Task: estimate the LDA result for o-HfO2 (Pca2_1) anion-doped with S on 3.12% of the anion sublattice (stress: 0, cell: Hf32O62S2, polarization reversal path: lowest found without constraints, formula units switched: 32) (remark: not checked against measurements; the saddle is unconfirmed).
Answer: energy barrier for polarization reversal 39.0 meV per formula unit

Task: estimate the optB88-vdW//rev-vdW-DF2 result for CHCHNH2_ads → CHCHNH_ads + H_ads on aluminum-terminated NiAl(100) (remark: not checked against measurements).
Answer: energy of reaction with all species adsorbed separately -0.45 eV

Task: estimate the PBEsol on r²SCAN geometries result for the Os_Mo defect in trimolybdenum silicide (space group Pm-3n) (chemical potentials bounded by the elemental phases or spontaneous vacancy formation, competing compounds not considered) (remark: not checked against measurements).
Answer: dissolution energy of Os from bulk Os (Mo-rich) 0.94 eV and dissolution energy of Os from bulk Os (Si-rich) 0.44 eV

Task: estimate the TASK on r²SCAN geometries result for AlSb (space group F-43m) doped with Te to 1.1×10²¹ cm⁻³ (6.25% substitution of Sb) (periodic dopant array, charge state q = 0, cell fixed to the undoped r2SCAN+rVV10 lattice, no SOC) (remark: not checked against measurements).
Answer: VBM shift upon doping, with host-core alignment -0.110 eV, fraction of spectral weight preserved at the valence band edge 97 %, Te contribution to the valence band maximum 2.5 %, CBM energy of the doped crystal relative to the pristine CBM, after alignment at the host cores -0.144 eV, conduction-band-edge spectral weight after doping 86 % and Te character at the bottom of the conduction band 6.7 %

Task: estimate the HSE06 on r²SCAN geometries result for a Ga atom (bonded to 4 O; 3.49 Å from the defect) at an O vacancy (charge +2; the missing O was bonded to 1 Ga and 3 Zn; nearest metals Zn at 2.3 Å, Zn at 2.5 Å, Zn at 2.6 Å, Ga at 2.8 Å and Zn at 3.2 Å) in amorphous indium gallium zinc oxide with an atomic ratio of In:Ga:Zn = 1:3:6 (remark: such values missed their lab check; a learned potential made the glass; includes a lasting rearrangement of the glass).
Answer: C_Q (e²qQ/h) of ⁷¹Ga 20.4 MHz

Task: estimate the rev-vdW-DF2 result for a 5-atom Ag cluster on hydroxylated monoclinic HfO2(-111), with 2.3 terminal OH and 2.3 bridging OH per nm² (unreacted with the surface) (remark: the same calculation in r2SCAN+rVV10 missed its lab check).
Answer: energy change on going from the flat-lying to the heaped or upright form 0.19 eV

Q: What does PBEsol on HSE06 geometries give for Cd on Ga's site next to Zn on Ga's site in wurtzite GaN (space group P63mc) (charge 0, spin 1, about C1 symmetry, nucleus: Ga with 4 N at 1.93 to 1.95 Å, 1.93 Å from the atom with the most spin, mean of 2 alike)?
A: The Voronoi atomic spin population ρ is 0.002 electrons.

Task: estimate the PBEsol on HSE06 geometries result for As_Si-Mg_Si in 4H-silicon carbide (4H polytype, charge +1, spin 1, on the hexagonal site of Si and the quasi-cubic site of Si, about Cs symmetry, nucleus: C with 3 Si at 1.85 to 1.86 Å and 1 Mg at 2.13 Å, with the most spin).
Answer: isotropic ¹³C hyperfine coupling constant 11.2 MHz, axial component b of the carbon-13 hyperfine tensor (A∥ = a + 2b) 15.6 MHz and Voronoi atomic spin population ρ 0.344 electrons

Task: estimate the r²SCAN+rVV10//rev-vdW-DF2 result for the dissociation of adsorbed CH3C(O)2CHC(CH3)O into adsorbed acetylacetonate and adsorbed O on Rh(100) (acac: acetylacetonate) (remark: the same calculation in rev-vdW-DF2 missed its lab check).
Answer: activation barrier relative to the adsorbed reactant 0.34 eV

Task: estimate the optB88-vdW//rev-vdW-DF2 result for the reaction Ni(CH2CHCH2)(Cp)* → Ni(CH2CHCH)(Cp)* + H* on Ni-terminated δ-Ni2Si(100) (axes b < a < c) precovered with 2.9 N(CH3)2 per nm² (lateral cell area: 1.05 nm²) (remark: the same calculation in rev-vdW-DF2 missed its lab check on clean surfaces' barriers; the layer rearranges into a higher form than its reference, and a lower one may exist; an adsorbate's ring lies on the surface, and has nearly left its metal; the surface itself rearranges).
Answer: activation barrier relative to the adsorbed reactant 0.72 eV

Task: estimate the r²SCAN+rVV10//rev-vdW-DF2 result for the reaction NiCp(NO)* + O* → Ni(NO)* + cyclo[CH(O)CHCHCHCH]* on Ni(111) (remark: this method puts whole depositions too far uphill; a ligand is bound by another atom than usual).
Answer: energy of reaction with all species adsorbed separately 1.02 eV

Q: What does GGA-PBEsol give for w-AlN:Y with Y at 8.33% of cation sites ((0001) layer under equibiaxial strain of +1%, one Al44Y4N48 special quasi-random cell, domain-wall-free polarity inversion through the h-BN-like layered structure) (remark: the same calculation in r2SCAN+rVV10 missed its lab check; real films switch at far lower fields)?
A: The homogeneous-switching coercive field from the path's steepest slope, forward is 28.1 MV/cm and the theoretical intrinsic coercivity from the steepest slope of the polarization-reversal path, backward is 28.0 MV/cm.

Task: estimate the B3LYP-D4/C-PCM result for the aqueous cleavage of the Si-O bond of Si(OSiH3)F2-OSiH3 (a cluster model of SiO2) by HF2⁻ (2 further explicit waters, etchant at 1 mol/L, associative path) (remark: this method missed its lab check).
Answer: rise in G at 25 °C evaluated between the same two points as the ωB97M-V barrier 49.5 kJ/mol

Task: estimate the rev-vdW-DF2 result for solid FeMn2(CO)14 (molecular crystal, space group C2/m, 2 formula units per primitive cell) (remark: this method missed its lab check on differences between like compounds; this functional's sublimation energies depend on the pseudopotentials).
Answer: electronic sublimation energy (no vibrational corrections) 106.2 kJ/mol, latent heat of sublimation at 298 K 101.4 kJ/mol, cohesive energy of the crystal relative to unrelaxed molecules 110.8 kJ/mol and energy change on relaxing an isolated molecule from its crystal geometry -4.6 kJ/mol

Q: What does HSE give for Ga_As-N_As in zinc-blende gallium(III) arsenide (space group F-43m) (charge -1, spin 1/2, about C1 symmetry, nucleus: As with 4 Ga at 2.45 to 2.50 Å, 4.0 Å from the atom with the most spin)?
A: The eQV_zz/h at the ⁷⁵As nucleus is -15.6 MHz, the EFG asymmetry parameter η is 0.76, the Voronoi atomic spin population ρ is 0.051 electrons, the spin-up minus spin-down s occupation in the atom's PAW sphere is 0.003 electrons and the spin-up minus spin-down p occupation in the atom's PAW sphere is 0.027 electrons.

Q: What does r²SCAN+rVV10 give for the reaction HBr(g) → HBr(surface, split or whole) on initially bare Cu2O(111), after adsorbing 0.8 HBr per nm² (1.24 nm² cell) (remark: not checked against measurements; a rebuilt layer, which a real surface needn't reach; its electronic state is in doubt)?
A: The average reaction energy from zero to this coverage is -2.51 eV.

Task: estimate the r²SCAN result for rhombohedral (R3m) InGaZnO4 in which 6.25% of the Zn is replaced by Ta ([Ta] = 7.7×10²⁰ cm⁻³) (Ga/Zn layer-ordered crystal, periodic neutral dopants on C_s sites, pristine r2SCAN cell, no SOC) (remark: the same calculation in HSE06 missed its lab check).
Answer: c-axis optical effective mass of the undoped host at the same electron density in the rigid-band approximation 0.956 m0 and optical effective mass perpendicular to the c axis (undoped host, rigid bands, same electron concentration) 0.513 m0

Q: What does HSE06 ΔSCF on r²SCAN geometries give for a Ga atom (neighbours O at 1.86, 1.87, 1.90, 1.91 and 2.22 Å; nearest metal Ga at 2.86 Å; 3.27 Å from the defect) at an O vacancy (charge +2; the missing O was bonded to 3 Ga; nearest metals Ga at 1.8 Å, Ga at 2.1 Å, Ga at 2.4 Å, Ga at 2.8 Å and Ga at 3.3 Å) in Ga2O3 (amorphous) (remark: not checked against measurements; a learned potential made the glass; the structure isn't a minimum in HSE06; includes a lasting rearrangement of the glass; without the cell's charged background, about 0.2 eV higher per unit of positive charge)?
A: The Ga 2p binding energy relative to the average for gallium in the defect-free film is 0.39 eV.

Task: estimate the r²SCAN result for a Ga atom (neighbours O at 1.85, 1.86, 1.89 and 1.91 Å; nearest metal Ga at 3.07 Å; 6.69 Å from the defect) at an O vacancy holding one H (charge 0; as H on metal; the missing O was bonded to 1 In and 2 Ga; nearest metals Ga at 1.7 Å, Ga at 1.9 Å, Ga at 3.0 Å, Ga at 3.2 Å and In at 3.3 Å) in amorphous In-Ga-O with In:Ga = 1:2 (remark: not checked against measurements; a learned potential made the glass; it may ionize in a larger cell; this method's Ga and In couplings were 30 to 70% too small in two measured radicals; the isotropic part lacks core polarization; this form is never the stable one in HSE06).
Answer: isotropic average Tr(A)/3 of the ⁶⁹Ga hyperfine tensor 162 MHz, ⁶⁹Ga principal hyperfine coupling (smallest in magnitude) 158 MHz, principal ⁶⁹Ga hyperfine coupling constant of intermediate magnitude 159 MHz and largest-magnitude principal component of the gallium-69 hyperfine interaction 168 MHz

Q: What does transition-state theory with Eckart tunneling on ωB97M-V//ωB97X-D3(BJ) give for the gas-phase oxygen transfer Rh(MeCp) + N2O → RhO(MeCp) + N2 (remark: this method missed its lab check on rates; needs a change of spin, so may be far slower; overstated, as the saddle lies below the reactants; a far lower saddle may exist)?
A: The log10 of the high-pressure-limit rate constant (cm³ molecule⁻¹ s⁻¹) for the triplet pathway at 100 °C is -9.5, the log10 of the high-pressure-limit rate constant (cm³ molecule⁻¹ s⁻¹) for the triplet pathway at 200 °C is -10.0, the log10 of the high-pressure-limit rate constant (cm³ molecule⁻¹ s⁻¹) for the triplet pathway at 300 °C is -10.6 and the log10 of the high-pressure-limit rate constant (cm³ molecule⁻¹ s⁻¹) for the triplet pathway at 400 °C is -11.0.

Q: What does RPBE on r²SCAN+rVV10 geometries give for a shorted capacitor of polar (Pca21) HfO2 (001) between Mo(110) electrodes (8 cation planes thick, bcc Mo strained to fit the film, abrupt single-domain model, polarization counted from cubic fluorite, with 1/2 O added and 1/2 H added for each outermost cation at its top interface, polarized away from the top interface) (remark: not checked against measurements)?
A: The Δ(E_CBM − E_F) at the top interface relative to the stoichiometric termination is 0.00 eV.

Q: What does RPBE//rev-vdW-DF2 give for adsorbed PFO on Co(0001) (remark: the same calculation in rev-vdW-DF2 missed its lab check)?
A: The formation energy referenced to gas-phase H2O, PH3, HF and H2 is -1.01 eV.

Q: What does r²SCAN give for an O atom (bonded to 2 In and 2 Ga; 3.90 Å from the defect) at an O vacancy holding two H (charge +2; as one H on metal and a hydroxyl; the missing O was bonded to 2 In and 1 Zn; nearest metals In at 1.8 Å, Zn at 2.5 Å, Zn at 2.7 Å, In at 2.8 Å and Zn at 3.2 Å) in amorphous indium gallium zinc oxide with an atomic ratio of In:Ga:Zn = 2:1:2 (remark: not checked against measurements; a learned potential made the glass; the structure isn't a minimum in HSE06; includes a lasting rearrangement of the glass; without the cell's charged background, about 0.2 eV higher per unit of positive charge; with the core hole its sign may differ)?
A: The initial-state O 1s core-level binding energy shift relative to the O average in the defect-free film is 0.34 eV and the initial-state O 1s core-level binding energy shift relative to the same atom in the defect-free structure is 0.09 eV.

Q: What does r²SCAN give for a Zn atom (bonded to 4 O; 3.18 Å from the defect) at an O vacancy holding one H (charge -1; as H on metal; the missing O was bonded to 4 Zn; nearest metals Zn at 1.7 Å, Zn at 1.7 Å, Zn at 1.9 Å, Zn at 2.3 Å and Zn at 3.2 Å) in amorphous In-Zn-O with In:Zn = 1:2 (remark: not checked against measurements; a learned potential made the glass; it may ionize in a larger cell; metals trap two of the electrons, and in HSE06 such forms are almost never as stable as charge +1; without the cell's charged background, about 0.2 eV higher per unit of positive charge; with the core hole its sign may differ)?
A: The initial-state Zn 1s core-level binding energy shift relative to the Zn average in the defect-free film is 0.08 eV and the initial-state Zn 1s core-level binding energy shift relative to the same atom in the defect-free structure is 0.01 eV.